crystal & case & method & remark & result \\
\hline
a-SiO$_{2}$ with a surface OH coverage of 4.1 per nm² & reaction O-H* + MoCl5 → O-MoCl4* + HCl at a full inhibitor layer of ethanol (bound by EtOH + OH* → C2H5O* + H2O; 3.4 per nm²), surface cell area 1.45 nm² & r²SCAN+rVV10 & one patch of a glass that a learned potential made; the slab has a lower form & net Bader charge of the reacting O atom at the TS -1.36 e; net Bader charge of the reacting H atom at the TS 0.52 e; net Bader charge of the reacting Mo atom at the TS 2.18 e; net Bader charge of the reacting Cl atom at the TS -0.46 e \\
a-HfO$_{2}$ with a surface OH coverage of 6.7 per nm² & reaction O-[C5H13O2Si]* + HfCp(NMe2)3 → O-Hf(C5H5)(NMe2)2* + [C5H13O2Si]NMe2* (HfCp(NMe2)3 = (cyclopentadienyl)tris(dimethylamido)hafnium) at a full inhibitor layer of trimethoxy(propyl)silane (bound by Si(nPr)(OMe)3 + H* → SiC5H13O2* + CH4O; 2.5 per nm²), less one molecule per cell,, surface cell area 1.19 nm² & r²SCAN+rVV10 & an unconfirmed saddle; one patch of a glass that a learned potential made & net Bader charge of the reacting O atom at the TS -1.41 e; net Bader charge of the reacting Si atom at the TS 3.14 e; net Bader charge of the reacting Hf atom at the TS 2.41 e; net Bader charge of the reacting N atom at the TS -1.51 e \\
a-Al$_{2}$O$_{3}$ with a surface OH coverage of 7.2 per nm² & reaction O-H* + PH2(tBu) → O-PH(tBu)* + H2 (PH2(tBu) = (tert-butyl)phosphine), surface cell area 1.11 nm² & r²SCAN+rVV10 & one patch of a glass that a learned potential made; the slab has a lower form & net Bader charge of the reacting O atom at the TS -1.46 e; net Bader charge of the reacting P atom at the TS 1.41 e \\
clean (100) surface of TiN & reaction [CHO2]* + Ru(tmm)(CO)3 → [CHO2]Ru(tmm)(CO)2* + CO (Ru(tmm)(CO)3 = tricarbonyl(trimethylenemethane)ruthenium) at a full inhibitor layer of HCOOH (bound by HCOOH → CHO2* + ½ H2; 5.6 per nm²), less one molecule per cell,, surface cell area 1.78 nm² & r²SCAN+rVV10 & - & net Bader charge of the reacting O atom at the TS -1.25 e; net Bader charge of the reacting Ru atom at the TS 0.79 e; net Bader charge of the reacting C atom at the TS 0.93 e \\
OH-covered Cu$_{2}$O(100) (5.6 bridging OH per nm²), a model for native Cu oxide & reaction O-H* + Ru(C6H6)(chd) → O-Ru(chd)(C6H6·H)* (Ru(C6H6)(chd) = (benzene)(1,3-cyclohexadiene)ruthenium), surface cell area 1.43 nm² & r²SCAN+rVV10 & - & net Bader charge of the reacting O atom at the TS -1.10 e; net Bader charge of the reacting H atom at the TS 0.35 e; net Bader charge of the reacting Ru atom at the TS 0.81 e; net Bader charge of the reacting C atom at the TS -0.13 e \\